compound	case	functional	remark	distance from C to its nearest bonded O neighbour [Å]	longest C–O bond length [Å]	length of the shortest carbon–carbon bond [Å]	maximum bond distance r_max(C–C) [Å]	height along the surface normal, measured from the adsorbate-free slab's topmost heavy atom [Å]
hydroxylated α-Al2O3 (0001) facet with bridge-bonded OH at a surface concentration of 15.3/nm²	C atom (in C4H10AlO4; bonded to 2 O and 2 C) of the adsorbed product of the step O-AlMe(OiPr)* + O3 → O-AlMe(OCMe2-OOOH)* (earlier: AlMe2(OiPr) monomer binds at O-H and loses Me as CH4), surface coverage 0.73 nm⁻²	r2SCAN+rVV10	the product may have lower forms	1.38	1.47	1.52	1.53	3.4